Calculated properties

Crystal	Space group	Case	Functional	Remark	Result
amorphous In-Ga-Zn oxide (In:Ga:Zn = 2:1:1)	-	In atom (with a share of the trapped electrons; neighbours O at 2.11, 2.17, 2.20 and 2.21 Å; nearest metal In at 2.86 Å; 3.76 Å from the defect) at an O vacancy holding one H (charge -1; as H on metal; the missing O was bonded to 1 In and 2 Ga; nearest metals Ga at 1.9 Å, In at 2.0 Å, Ga at 2.7 Å, Zn at 3.1 Å and Zn at 3.3 Å)	HSE06 ΔSCF on r2SCAN geometries	not checked against measurements; a learned potential made the glass; it may ionize in a larger cell; metals trap two of the electrons, and in HSE06 such forms are almost never as stable as charge +1; without the cell's charged background, about 0.2 eV higher per unit of positive charge	In 3d chemical shift in binding energy, referenced to the average of all In sites in the defect-free film -0.66 eV
CF₃⁻ + SiH fragmentation channel in DEA to gaseous SiH(CF₃)	-	-	r2SCAN-D4//ωB97X-D3(BJ)	not checked against measurements	thermodynamic threshold energy at 0 K 1.27 eV
pristine Ru(0001)	-	F atom (in F4W; bonded to W; one of 2 alike) of the adsorbed product of the step WF5* → WF4* + F* (earlier: WF6 dissociates at its bond to F), adsorption density 0.99 nm⁻²	PBEsol ΔSCF on r2SCAN+rVV10 geometries	its lab check passed, but had no case like this; the product may have lower forms	binding energy Eb of the fluorine 1s level with respect to the Fermi energy after calibration to one experimental line 684.69 eV
Ni(CH2CHCH2)Cp adsorbed on Ni/Si-terminated NiSi(111) precovered with 2.6 Si per nm²	-	supercell area of 1.16 nm²	rev-vdW-DF2	-	q_Bader(ads) -0.58 e; adsorption-induced work function change -0.92 eV; upper end of the adsorbate's harmonic vibrational spectrum 3151 cm^-1
gas-phase reaction Ti(OtBu)4 → Ti(OH)(OtBu)3 + Me2C=CH2	-	-	transition-state theory on ωB97M-V//PBE0-D3(BJ)	not checked against measurements	lg(k∞/s⁻¹) at T = 200 °C -11.1; lg(k∞/s⁻¹) at T = 300 °C -6.7; lg(k∞/s⁻¹) at T = 400 °C -3.6
Cu	Fm-3m, no. 225	free-standing [110] nanowire (d = 1.15 nm), 23 atoms per period	r²SCAN	-	Fermi-level DOS per atom 0.274 states/(eV atom)
SiI(ads) + H(ads) → HI(ads) + Si(ads) on Si-terminated tetragonal MoSi₂(112)	-	-	harmonic transition-state theory on rev-vdW-DF2	this method missed its lab check on barriers; the surface itself rearranges; only an estimate, as no saddle converged	log10 of the forward rate constant in site⁻¹ s⁻¹ at 200 °C and unit coverages 0.4; log10 of the forward rate constant in site⁻¹ s⁻¹ at 300 °C and unit coverages 2.6; log10 of the forward rate constant in site⁻¹ s⁻¹ at 400 °C and unit coverages 4.2
hexagonal GaN	-	Hᵢ-V_N complex, total magnetization (μB): 0 for q = +2, 1 for q = +1	r2SCAN + one-dimensional multiphonon theory with HSE06 coupling	one charge is never the lowest (negative U); one vibration describes it poorly; from an extrapolated curve; near or past the s-wave limit, so it only shows fast capture; such values missed their lab check badly, and real capture can be far faster	σn(T = 300 K) for direct multiphonon capture of an electron at a defect of charge +2 2.6e-14 cm²
gaseous LaCl2(NCO)	-	name: dichloro(isocyanato)lanthanum	CCSD(T)//ωB97X-D3(BJ)	not checked against measurements	vertical IE 10.66 eV; AIE 9.98 eV; vertical electron affinity (VEA) 1.45 eV; EA_ad 1.56 eV; anion vertical electron detachment energy (VEDE) 1.73 eV
α-quartz SiO2	P3221	interstitial C, in its lowest form at each charge	r²SCAN	not checked against measurements	relaxation volume in charge state 0 19.0 Å³; dE_f/dε for biaxial strain in the (001) plane, tension positive, q = 0 -81 meV/%; lowest slope of formation energy vs. tensile strain among defect orientations, uniaxial stress along [100], charge 0 -65 meV/%; dE_f/dε for uniaxial stress ∥ [100] (ε > 0 in tension, q = 0, max. over orientations) -12 meV/%
monoclinic HfO2	P21/c	N on O's site, charge 0, spin 1/2, on the O site with 3 Hf at a mean 2.08 Å, about C1 symmetry, nucleus: O with 3 Hf at 2.05 to 2.13 Å, 2.79 Å from the atom with the most spin	DD-PBE0 on HSE06 geometries	this charge is never the stable one	isotropic hyperfine interaction with the oxygen-17 nucleus -6.57 MHz; ¹⁷O dipolar hyperfine coupling T (A∥ = a_iso + 2T) -4.58 MHz; ¹⁷O NQCC -0.57 MHz; Voronoi spin population of the atom 0.027 electrons
gaseous SbMe2(SH)	-	-	PBE0-D3(BJ)	-	electric dipole moment 1.74 D; HOMO energy level -6.89 eV; calculated frontier orbital energy gap 6.02 eV; zero-point vibrational energy (ZPVE) 214.2 kJ/mol; S⦵(298 K) 373 J/(mol K); harmonic wavenumber of the strongest infrared band 527 cm^-1